When Ba on Hf's site next to Ti on Hf's site in monoclinic HfO2 (space group P21/c) (charge -1, spin 1/2, about C1 symmetry, nucleus: Hf with 7 O at 2.01 to 2.32 Å, 2.11 Å from the atom with the most spin) is calculated with PBEsol on HSE06 geometries (remark: this charge is never the stable one; the isotropic part lacks core polarization), the ¹⁷⁷Hf Fermi contact hyperfine interaction is -12.3 MHz and the ¹⁷⁷Hf dipolar HFC A_dip (A∥ = A_iso + 2A_dip) is -0.31 MHz.